trigonal thallium magnesium bismuth bromide (TlMgBiBr6) (P312, trigonal) was studied in LDA, where its elastic Debye temperature equals 118.0 K.

Within PBEsol, cubic palladium indium fluoride (PdIn2F6) (Fm-3m, cubic) (remark: doubtful) is found to have a mean electronic relative permittivity of 3.598 and a long-wavelength refractive index (mean over directions) of 1.897.

trigonal Na2TeI6 (P-31m, trigonal) was studied in optB88-vdW, where its lowest optical phonon at the zone centre (negative if imaginary) equals 27.41 cm⁻¹.

Within HSE06, MgCd4O5 (I-4) is found to have a lattice constant a of 7.837 Å, a lattice constant c of 4.979 Å, a density of 6.017 g/cm³, a mean distance to the nearest neighbour of 2.084 Å, a shortest distance from Cd to its first shell of neighbours of 2.191 Å and a longest distance from Cd to its first shell of neighbours of 2.203 Å.

Within PBEsol, orthorhombic ordered Mg0.8Zn0.2O (Immm, orthorhombic) (-2% (010) biaxial strain) is found to have a calculated band gap of 3.5 eV.

TiWSe2Te2 (P3m1) was studied in r2SCAN+rVV10, where its volume equals 24 Å³/atom.

trigonal tantalum titanium carbide (TaTi5C3) (P31m, trigonal) was studied in PET-OMAD-S (machine-learned potential), where its bulk modulus equals 147 GPa.

Within HSE06, tetragonal cesium potassium bromide (CsK2Br3) (I4/mmm, tetragonal) is found to have a calculated band gap of 5.4 eV.

Within WC, monoclinic sodium yttrium indium oxide (Na2YInO4) (P2/m, monoclinic) is found to have an electron effective mass of 0.31 m_e.

trigonal SrCaHg2Sn2 intermetallic (P3m1, trigonal) was studied in PET-OMAD-S (machine-learned potential), where its shear modulus (Hill average) equals 27.46 GPa, its Young's modulus (Hill average) equals 68.51 GPa, its elastic constant C11 equals 90.33 GPa, its elastic constant C12 equals 43.58 GPa, its elastic constant C13 equals 23.95 GPa and its elastic constant C33 equals 59.40 GPa.

Within PET-OMat-S (machine-learned potential), tetragonal ordered In0.5Al0.5P (I-42d, tetragonal) (+1.5% (001) biaxial strain) is found to have a volume of 24 Å³/atom.

Within PBEsol, tetragonal NbZn intermetallic (P4/mmm, tetragonal) is found to have an elastic Debye temperature of 383.5 K.

tetragonal BaRu2GeAs (I4mm, tetragonal) was studied in PBEsol, where its formation energy equals -0.6 eV/atom.

hexagonal Ca3Zn intermetallic (P-6m2, hexagonal) was studied in HSE06, where its density of states within about 0.2 eV of the Fermi level equals 0.853 states/eV per atom, its shear modulus (Hill average) equals 5.91 GPa, its Young's modulus (Hill average) equals 16.10 GPa, its elastic constant C11 equals 23.86 GPa, its elastic constant C12 equals 18.77 GPa and its elastic constant C13 equals 12.61 GPa.

orthorhombic Pt2CuGa intermetallic (Pmmm, orthorhombic) was studied in WC, where its formation energy equals -0.4 eV/atom.

cubic HfRuSn intermetallic (F-43m, cubic) was studied in r²SCAN, where its density equals 10.51 g/cm³, its mean distance to the nearest neighbour equals 2.734 Å, its lattice constant a equals 6.314 Å and its mean distance from the Ru site to its 8 nearest neighbours equals 2.734 Å.

Within vdW-DF-C09, HfTiPd6Zn4 (I4/mmm) is found to have a density of states within about 0.4 eV of the Fermi level of 0.526 states/eV per atom.

Within optPBE-vdW, BaMg2AgZn (I4mm) is found to have a density of states within about 0.2 eV of the Fermi level of 0.695 states/eV per atom.

trigonal gallium tin antimonide (GaSnSb) (P-3m1, trigonal) (-3% axial strain in the [1-100] direction) was studied in PBEsol, where its lowest optical phonon at the zone centre (negative if imaginary) equals 28.30 cm⁻¹.

Within r²SCAN, LiMgTeI (R3m) is found to have a mean lattice thermal conductivity at 300 K of 3.924 W/(m K), a lattice thermal conductivity across the c axis at 300 K of 4.398 W/(m K), a lattice thermal conductivity along the c axis at 300 K of 2.975 W/(m K) and a mean lattice thermal conductivity at 300 K with a single isotope of each element of 3.979 W/(m K).

Within HISS, tetragonal Y2ZnIn intermetallic (P4/mmm, tetragonal) (uniaxially strained by +2.4% along [001], zero transverse strain) is found to have a lowest optical phonon at the zone centre (negative if imaginary) of 102.0 cm⁻¹.

Within r2SCAN+rVV10, Ag2GeTe2S (Cmc21) is found to have a calculated smallest direct gap of 0.471 eV.

Within MACE-MPA-0+D3(BJ) (machine-learned potential), monoclinic strontium potassium thallium oxide (SrKTlO2) (C2/m, monoclinic) is found to have a transverse speed of sound in a polycrystal of 1.875 km/s and an elastic Debye temperature of 225.2 K.

Au2SbCuIn2 (P-4m2) was studied in r2SCAN-L, where its density of states within about 0.2 eV of the Fermi level equals 0.334 states/eV per atom.

rhombohedral ordered Cd0.6Zn0.4S (R3m, rhombohedral) was studied in PET-MAD-S 1.6 (machine-learned potential), where its mean lattice thermal conductivity at 300 K equals 5.727 W/(m K), its lattice thermal conductivity across the c axis at 300 K equals 6.436 W/(m K), its lattice thermal conductivity along the c axis at 300 K equals 4.309 W/(m K) and its mean lattice thermal conductivity at 300 K with a single isotope of each element equals 5.894 W/(m K).

Within HSE06, hexagonal K4Na2PAs (P-6m2, hexagonal) (remark: without LO-TO splitting) is found to have a highest zone-center phonon of 170 cm-1.

Within HSE06, tetragonal MgGa2SiN4 (I-42m, tetragonal) (+3% (001) biaxial strain) is found to have a calculated smallest direct gap of 4.041 eV.

Within PBEsol, orthorhombic ZrSc intermetallic (Pmma, orthorhombic) (superlattice period 1 + 1) is found to have a resistivity at 300 K of 73 μΩ cm.

In2AlGa3As6 (P1) (on the lattice of In2AlGa3P6) was studied in PBEsol, where its lowest optical phonon at the zone centre (negative if imaginary) equals 34.61 cm⁻¹.

Within PBEsol, Sr4Sc4In3Ga (I4mm) (+2% uniaxial strain along [110]) is found to have a density of states within about 0.4 eV of the Fermi level of 0.762 states/eV per atom, an energy relative to the unstrained cell of 1.280 meV/atom and a uniaxial stress, positive in tension of 0.934 GPa.

Within AM05, orthorhombic niobium indium boride (Nb2InB2) (Cmmm, orthorhombic) is found to have a volume of 14 Å³/atom.

Pt2AuZn3 (P4/mmm) (at 3 GPa) was studied in r2SCAN+SOC, where its volume equals 14 Å³/atom.